{"compound": "hydroxylated α-Al2O3(0001) (15.3 bridging OH nm⁻²)", "system": "reaction O-H* + (O)2Ti(OiPr)2* → (O)3Ti(OiPr)* + iPrOH (later ligand exchange; following O-H* + Ti(OiPr)4 → O-Ti(OiPr)3* + iPrOH and then O-H* + O-Ti(OiPr)3* → (O)2Ti(OiPr)2* + iPrOH; the grafted Ti is bonded to two O and one OH of the surface), 1.37 nm² cell", "method": "r2SCAN+rVV10", "remark": "this method missed its lab check on barriers", "activation energy measured from the first image of the path [eV]": 0.37, "E(TS) − E(adsorbed products) [eV]": 0.12, "overall ΔE‡ including the desorption step (greatest rise from any state to any that follows it) [eV]": 0.78}
{"compound": "β-Ga2O3", "system": "In_Ga–Ca_Ga center, charge 0, spin 1/2, on the Ga site with 6 O at a mean 2.00 Å and the Ga site with 6 O at a mean 2.00 Å, about C1 symmetry, nucleus: Ga with 6 O at 1.93 to 2.06 Å, 2.06 Å from the atom with the most spin", "method": "PBEsol on HSE06 geometries", "nuclear quadrupole coupling constant (NQCC) of gallium-69 [MHz]": 11.5, "Voronoi spin population of the atom [electrons]": -0.004}
{"compound": "HCl(ads) → Cl(ads) + H(ads) on IrSi(011) (Si termination, axes b < a < c) with 10.2 P nm⁻² preadsorbed", "system": "1.57 nm² cell", "method": "optB88-vdW//rev-vdW-DF2", "remark": "not checked against measurements; the surface itself rearranges; the layer rearranges into a higher form than its reference, and a lower one may exist; an adsorbed state may be short-lived", "reaction energy E_rxn, non-interacting separate adsorbates [eV]": -0.26}
{"compound": "product-side complex of the gas-phase protolysis Ti(CH3CH(CH3)O)4 + CH3OH = Ti(CH3CH(CH3)O)3(CH3O) + CH3CH(CH3)OH", "system": "singlet", "method": "ωB97X-D3(BJ)", "H-O bond distance (bond that forms during the reaction) [Å]": 0.97, "Mayer bond order of the new H–O bond made by the reaction": 0.91}
{"compound": "bare β-Si3N4(0001)", "system": "F atom (bonded to Si of the surface; F-surface Si 1.58 Å) of reacted CF4 (split into CF2 (on N) and 2 × F (on Si)), coverage 0.67 per nm²", "method": "PBEsol ΔSCF on r2SCAN+rVV10 geometries", "remark": "not checked against measurements; the surface is metastable, as it has a lower form; other products may be lower", "ΔBE(F 1s) vs. F bonded to C in CF4(g) [eV]": -4.26}
{"compound": "cubic Y2O3", "space_group": "Ia-3", "system": "N on O's site, net spin 1 μB at charge +4 and 2 μB at charge +3, in a metastable form at charge +3", "method": "r2SCAN meta-GGA", "remark": "it has rearranged away from the named sites; one charge is never the lowest (negative U); a lower electronic state was found; such energies were too low in their lab check", "Eem for electron capture at q = +4 (vertical, if radiative) [eV]": 1.57, "Franck-Condon photoionization energy for electron release from charge +3 [eV]": 3.58}
{"compound": "isolated Re⁰–Ir⁰ atom pair", "system": "lowest electronic state found, head-on collision, by centre-of-mass energy", "method": "scalar-relativistic PBE0", "remark": "not checked against measurements", "distance of closest approach at 300 eV [Å]": 0.995, "distance of closest approach at 1000 eV [Å]": 0.768, "distance of closest approach at 3000 eV [Å]": 0.583}
{"compound": "(101) surface of α-cristobalite SiO2 with 4.9 Q³ silanols/nm²", "system": "band of the O-H stretch of hydrogen-bonded OH bonded to Hf and Si (one mode per cell) at the reacting site before the step O-HfCl3* + H → O-HfCl2* + HCl (earlier: HfCl4 binds at O-H and loses Cl as HCl), 1.6 nm² cell", "method": "DFT (PBEsol)", "average length of the stretching bonds [Å]": 0.998}